DFT-PBEsol gives a Ge-on-Al substitution (site 1 of 3) in ordered In0.5Al1.5O3 in R3, #146 (on 1 of 12 sublattice sites) (remark: doubtful) a doped-site bond distance d_avg, averaged over the 6 nearest neighbours of 1.946 angstrom. DFT-PBE predicts that a Sn-on-Zr substitution (site 1 of 2) in ordered Hf0.2Zr0.8N in R-3m, #166 (25% Sn doping) has a doped-site bond distance d_avg, averaged over the 6 nearest neighbours of 3.106 angstrom and an atomic volume change ΔΩ/Ω_0 of 16.30 %. DFT (r2SCAN) gives B substituting for C (site 2 of 3) in Ta4NbC5 in R-3m (6.67% B) (remark: doubtful: the pseudopotential, basis or grid may have caused an error) a doped-site bond distance d_avg, averaged over the 6 nearest neighbours of 2.245 angstrom. DFT (r2SCAN) predicts that a B-on-Zn substitution in ordered Mg0.5Cd0.25Zn0.25O in Pmm2, #25 (on 1 of 4 sublattice sites) has a doped-site bond distance d_avg, averaged over the 6 nearest neighbours of 1.883 angstrom and an atomic volume change ΔΩ/Ω_0 of 1.262 %. DFT-PBE gives Sn substituting for Mo in MoRuN2 in P63/mmc (25% Sn) a doped-site bond distance d_avg, averaged over the 6 nearest neighbours of 2.708 angstrom and an atomic volume change ΔΩ/Ω_0 of 8.171 %. DFT (r2SCAN) predicts that a Bi-on-Ru substitution in rutile-type RuO2 (25% Bi doping) (remark: doubtful) has a doped-site bond distance d_avg, averaged over the 6 nearest neighbours of 2.180 angstrom. DFT-PBEsol predicts that a Li-on-Ni substitution in rock-salt NiO (25% Li doping) (remark: not the ground state) has a doped-site bond distance d_avg, averaged over the 6 nearest neighbours of 2.008 angstrom. DFT (r2SCAN) predicts that a Ga-on-Pb substitution in Rb2PbCl6 in Fm-3m, #225 (on 1 of 4 sublattice sites) (remark: doubtful: the cell's symmetry or starting geometry may have kept it from a lower structure) has a doped-site bond distance d_avg, averaged over the 6 nearest neighbours of 2.362 angstrom. DFT-PBEsol gives a Ga-on-Ni substitution in rutile NiF2 in P4_2/mnm, #136 (on 1 of 8 sublattice sites) (remark: doubtful) a doped-site bond distance d_avg, averaged over the 6 nearest neighbours of 1.923 angstrom. DFT-PBEsol predicts that a P-on-O substitution (next to 2 Cd and 4 Mg) in Mg2CdO3 in C2/m, #12 (16.7% P doping) has a doped-site bond distance d_avg, averaged over the 6 nearest neighbours of 2.678 angstrom and an atomic volume change ΔΩ/Ω_0 of 28.53 %. DFT (LDA) predicts that a Sn-on-W substitution (site 2 of 2) in ordered W0.5Mo0.5N in P3m1, #156 (25% Sn doping) has a doped-site bond distance d_avg, averaged over the 6 nearest neighbours of 2.636 angstrom and an atomic volume change ΔΩ/Ω_0 of 6.549 %. DFT-PBEsol predicts that an Au-on-Mg substitution in MgO (12.5% Au doping) has a doped-site bond distance d_avg, averaged over the 6 nearest neighbours of 2.276 angstrom and an atomic volume change ΔΩ/Ω_0 of 7.083 %. DFT (LDA) predicts that Bi substituting for Nb (site 3 of 3) in Nb5MoN6 in P-6m2 (20% Bi) has a doped-site bond distance d_avg, averaged over the 6 nearest neighbours of 2.781 angstrom and an atomic volume change ΔΩ/Ω_0 of 13.00 %. DFT-PBE predicts that a Sn-on-Mo substitution (site 2 of 2) in MoN in P6_3/mmc, #194 (25% Sn doping) has a doped-site bond distance d_avg, averaged over the 6 nearest neighbours of 2.701 angstrom and an atomic volume change ΔΩ/Ω_0 of 14.95 %. r2SCAN+D3(BJ) predicts that a Ta-on-Nb substitution in NbWSe3Te in P3m1, #156 (on 1 of 4 sublattice sites) (remark: doubtful: the cells may differ in a second way, such as a distortion that only some of them made, so their differences needn't come from the stated change) has a doped-site bond distance d_avg, averaged over the 6 nearest neighbours of 2.579 angstrom. DFT-PBEsol gives a Ba-on-Na substitution in ordered Na0.5Li0.5AlO2 in C2/m, #12 (on 1 of 4 sublattice sites) a doped-site bond distance d_avg, averaged over the 6 nearest neighbours of 2.563 angstrom and an atomic volume change ΔΩ/Ω_0 of 16.55 %. DFT-PBEsol gives an O-on-Cl substitution in AgCl in R-3m, #166 (+2.4% (111) epitaxial strain, dopant fraction 1/16) a doped-site bond distance d_avg, averaged over the 6 nearest neighbours of 2.427 angstrom and an atomic volume change ΔΩ/Ω_0 of -1.486 %. DFT-PBEsol gives a Hg-on-In substitution (site 2 of 3) in Sc2In3AlN6 in P3m1, #156 (16.7% Hg doping) a doped-site bond distance d_avg, averaged over the 6 nearest neighbours of 2.819 angstrom and an atomic volume change ΔΩ/Ω_0 of 5.252 %. r2SCAN+rVV10 predicts that an Al-on-Sn substitution (next to 6 S) in SnSSe in P3m1, #156 (25% Al doping) has a doped-site bond distance d_avg, averaged over the 6 nearest neighbours of 2.456 angstrom and an atomic volume change ΔΩ/Ω_0 of -5.848 %. DFT-PBE gives an O-on-N substitution (site 4 of 4) in Sc5Al2N7 in R-3m, #166 (14.3% O doping) a doped-site bond distance d_avg, averaged over the 6 nearest neighbours of 2.281 angstrom and an atomic volume change ΔΩ/Ω_0 of 3.179 %. DFT-PBEsol gives Bi substituting for Ni in perovskite KNiF3 in Pm-3m (1 in 6) a doped-site bond distance d_avg, averaged over the 6 nearest neighbours of 2.248 angstrom and an atomic volume change ΔΩ/Ω_0 of 8.948 %. DFT (r2SCAN) gives a Sn-on-In substitution in InF3 in R-3c, #167 (25% Sn doping) a doped-site bond distance d_avg, averaged over the 6 nearest neighbours of 2.089 angstrom. DFT-PBE gives a F-on-H substitution (6-fold site) in ordered Hf0.5Zr0.5H2 in C2/m, #12 (25% F doping) a doped-site bond distance d_avg, averaged over the 6 nearest neighbours of 2.576 angstrom and an atomic volume change ΔΩ/Ω_0 of 28.45 %. DFT-PBEsol gives Bi substituting for W (site 1 of 2) in WN in P63/mmc (25% Bi) a doped-site bond distance d_avg, averaged over the 6 nearest neighbours of 2.787 angstrom and an atomic volume change ΔΩ/Ω_0 of 21.20 %. DFT-PBE predicts that an In-on-Au substitution in Au2Pb in Fd-3m, #227 (on 1 of 16 sublattice sites) (remark: doubtful) has a doped-site bond distance d_avg, averaged over the 6 nearest neighbours of 2.851 angstrom. DFT-PBE predicts that a vanadium-on-Os substitution in Li2PtOsO6 in R-3, #148 (on 1 of 4 sublattice sites) has a doped-site bond distance d_avg, averaged over the 6 nearest neighbours of 1.888 angstrom and an atomic volume change ΔΩ/Ω_0 of -1.378 %.